* YMoN$_3$ (100) surface [Pna2$_1$]: DFT (r2SCAN) surface formation energy 1.37 J/m^2
* B1 CdS: DFT (r2SCAN) calculated density 5.92 g/cm^3, energy relative to competing phases 80 meV atom⁻¹, cohesive energy of the solid 2.74 eV per atom; vs expt.: CdS (P63mc): density = 4.82 g/cm³ (300 K), cohesive energy = 2.85 eV per atom (Born-Haber cycle)
* GdCrB$_4$ [Pbam]: DFT (r2SCAN) rigidity modulus 206 GPa, Young modulus 460 GPa
* ZrMoN$_2$ [Pnma]: r²SCANh heat of formation -1.28 eV per atom
* Tb$_2$FeCo$_3$ (01$\bar{1}$5) surface [R$\bar{3}$m]: DFT (r2SCAN) E$_{vac}$ − E$_F$ 3.29 eV
* Cr3S4-type FeTi2S4 [C2/m]: DFT (r2SCAN) magnetic moment 0.00 μB/atom
* Nb$_2$B$_3$ (131) surface [Cmcm]: the study of adsorption in HSE06 (starting from r²SCAN's structures) energy of hydrogen adsorption with the Heyd–Scuseria–Ernzerhof (HSE06) functional -0.645 eV, ΔE$_{ads}$(CO) at the HSE06 level -1.61 eV, ΔE$_{ads}$(H) − ΔE$_{ads}$(CO) (HSE06) 0.96 eV
* Ti$_{11}$O$_{18}$ (10$\bar{2}$) surface [P1]: DFT (r2SCAN) surface formation energy 1.21 J/m^2
* Fe$_2$Co$_3$ [I4/mmm], nickel interstitial ($\mathrm{Ni_{i}}$): DFT (r2SCAN) (remark: with the framework broken) Ni binding energy (one added atom) -4.58 eV
* In3SbSe2 [I4/mmm]: r²SCAN+rVV10 bulk modulus B 60 GPa
* ThSc$_2$Fe$_9$ [R$\bar{3}$m]: DFT (r2SCAN) rigidity modulus 62 GPa, Young modulus 160 GPa
* Y$_2$Mn$_2$Co$_{15}$ [R$\bar{3}$m]: DFT (r2SCAN) calculated density 7.95 g/cm^3, energy relative to competing phases 2 meV atom⁻¹, cohesive energy of the solid 4.61 eV per atom, density of states at the Fermi level 0.58 per eV per atom
* ReRu$_3$ [P6$_3$/mmc]: DFT (r2SCAN) magnetic moment 0.00 μB/atom
* Ag$_3$Sb [Pmmn]: DFT (r2SCAN) bulk modulus B 84 GPa
* D0a NbPt$_3$ (001) surface: DFT (r2SCAN) E$_{vac}$ − E$_F$ 5.25 eV
* CF-type CaAl$_2$O$_4$: the study of doping limits (r²SCAN, against HSE06's band edges) VBM-referenced Fermi energy at the hole-doping limit 0.83 eV